{"compound": "trigonal Sn6SiC", "space_group": "P3m1", "system": "+0.75% isotropic strain within the (0001) plane", "method": "LDA", "density of states within about 0.2 eV of the Fermi energy [states/eV per atom]": 0.278}
{"compound": "Hf3MoN4", "space_group": "I4/mmm", "method": "optB88-vdW", "density of states within about 0.2 eV of the Fermi energy [states/eV per atom]": 0.516}
{"compound": "orthorhombic MgY3N", "space_group": "Pmmm", "method": "r2SCAN+SOC", "density of states within about 0.2 eV of the Fermi energy [states/eV per atom]": 0.682}
{"compound": "monoclinic Nb2V2CN3", "space_group": "P2/m", "method": "revTPSS", "density of states within about 0.2 eV of the Fermi energy [states/eV per atom]": 0.442}
{"compound": "monoclinic Cu3Au2Sn", "space_group": "C2/m", "system": "-3% isotropic strain within the (010) plane", "method": "r2SCAN-L", "density of states within about 0.2 eV of the Fermi energy [states/eV per atom]": 0.316, "E(ε) − E(0) [meV per atom]": 5.349, "mean in-plane stress (negative in compression) [GPa]": -1.728}
{"compound": "orthorhombic NbMo2Si6", "space_group": "C222", "system": "-1% isotropic strain within the (001) plane", "method": "rMS-RPBEl", "density of states within about 0.2 eV of the Fermi energy [states/eV per atom]": 0.279}
{"compound": "orthorhombic Au3Cu5", "space_group": "Cmmm", "system": "+2.4% (001) biaxial strain, out-of-plane dimension fixed", "method": "PBEsol", "density of states within about 0.2 eV of the Fermi energy [states/eV per atom]": 0.292, "E(ε) − E(0) [meV per atom]": 16.24, "mean in-plane stress (negative in compression) [GPa]": 7.461}
{"compound": "orthorhombic Ti3Nb", "space_group": "Cmcm", "method": "HSE06", "density of states within about 0.2 eV of the Fermi energy [states/eV per atom]": 0.727}